First-principles data

- Ac₂Lu₂STe₅ (space group Cm, No. 8), -2.4% biaxial strain parallel to (010): BEEF-vdW lowest zone-center optical phonon frequency (negative if imaginary) 28.06 1/cm
- Mg₂SSe₃Zn₂ (space group P3m1, No. 156): DFT-HSE06 lowest zone-center optical phonon frequency (negative if imaginary) 43.38 1/cm
- CuP₃Si₂ (space group Imm2, No. 44): DFT-PBEsol lowest zone-center optical phonon frequency (negative if imaginary) 83.24 1/cm, directionally averaged lattice thermal conductivity κL at room temperature 26.57 W/m·K, isotropic average of the lattice thermal conductivity tensor at room temperature in the absence of isotopic disorder 26.97 W/m·K
- Ni₅Sn (space group C2/m, No. 12): DFT-HSE06 lowest zone-center optical phonon frequency (negative if imaginary) 115.4 1/cm